| Compound | Space group | Case | Theory | Electronic density of states near the Fermi level (within about 0.4 eV) [states/eV per atom] |
|---|---|---|---|---|
| HfTi2SnS8 | C2/m | Sb substituting for S (next to 1 Hf and 2 Ti), 1 in 32 | BEEF-vdW | 0.315 |
| tetragonal intermetallic PtNi2Ga | I-4m2 | neutral Pt_Ni (site 2 of 2), 32-atom cell | HSE06 | 0.722 |
| CaMg2Pt | Pnma | neutral Ca vacancy, 32-atom cell | PBEsol | 0.479 |
| Ir5In3 | Cmmm | Zn substituting for In (next to 2 In and 10 Ir), 16.7% Zn | PBEsol | 0.951 |